First-principles data

GGA-PBE run on CrNbO6SnSr (F-43m, cubic) (remark: not the ground state) finished: V/N = 12.5 Å³/atom